First-principles data

ordered Hf$_{0.5}$Ti$_{0.5}$NbSi$_{2}$ in Pm, No. 6, +1.5% (100) biaxial strain, out-of-plane dimension fixed | rev-vdW-DF2 | computed bandgap 0.00 eV
Eu$_{3}$Ag$_{3}$Sb$_{4}$ (europium silver antimonide) in I$\bar{4}$3d, No. 220 | PBE+U | cell parameter a 10.38 angstrom